Within DFT-PBEsol, UAsS in P4/nmm is found to have a formation energy of -1.13 eV atom⁻¹.
A 2D sheet of Hf3S3Se2Te was studied in WC (remark: doubtful), where its electron affinity χ equals 4.99 eV.
Ru4BeSn7 in Imma (dopants on mutually distant sites) was studied in TM, where its DOS within ~0.4 eV of EF equals 0.639 states/eV per atom.
Within PET-OMat-S (machine-learned potential), Ge substituting for Si (3-fold site) in CeCoSi2 in Cmcm (1 in 16) is found to have a substitution energy E_sub of 0.14 eV.
Within DFT-PBEsol, ZrSnS2Se2 in Cm is found to have a calculated highest occupied to lowest unoccupied eigenvalue gap of 0.000 eV.
The (110) surface of Co4ZnGa3 in P4/mmm (8.0 Å film) was studied in hybrid DFT (HSE06), where its calculated bandgap energy equals 0.00 eV.
The (110) surface plane of Ag2CuAl4 in Imm2 (film 11.3 angstroms in thickness) was studied in r²SCAN+D3(BJ), where its work function Φ equals 4.36 eV.
Within HSEsol, YAu4Sn in P4/mmm is found to have a DOS within ~0.2 eV of EF of 0.309 states/eV per atom.
Within BEEF-vdW, the (100) surface of SrZn2InGa in I4mm (6.6 Å film) is found to have a work function Φ of 3.80 eV.
Substitutional Ir on the Co site (Ir_{Co}) in Ni2In-type MnCoGe (1 of 12 replaced) was studied in DFT-PBEsol, where its substitution energy E_sub equals 0.36 eV.
CsAuS2 in P4/mbm was studied in PET-MAD-S 1.6 (machine-learned potential), where its C44 equals 12.43 GPa, its highest zone-center phonon frequency of the computed cell equals 330.8 1/cm, its Voigt-Reuss-Hill Poisson ratio ν_VRH equals 0.289, its polycrystalline P-wave velocity equals 2.904 km/s, its vt (polycrystal) equals 1.583 km/s and its Debye characteristic temperature from elastic data equals 170.1 K.
Within hybrid DFT (HSE06), the (100) surface plane of LiSr2RuO6 in I4/m (film 10.9 angstroms in thickness) (remark: doubtful) is found to have an electron affinity χ of 5.53 eV.
The (11-20) surface plane of Sr3Bi2 (tristrontium dibismuthide) in P-3m1 (film 8.4 angstroms in thickness) was studied in PET-OMAD-S (machine-learned potential), where its γ_surf equals 0.46 J m⁻².
Within DFT (r2SCAN), a neutral Sb vacancy in a sheet of SbTeCl (36-atom cell, from the pure elements) is found to have a ΔEf of 1.76 eV.
Within hybrid DFT (HSE06), substitutional Au on the Ag site (Au_{Ag}) in Ca2Ni3AgSb4 in P-4m2 (1 of 4 replaced) is found to have a substitution energy E_sub of -0.27 eV.
Within DFT (r2SCAN), the (010) surface plane of La2AgSi in P2_1/m (film 8.8 angstroms in thickness) is found to have a γ_surf of 0.95 J m⁻².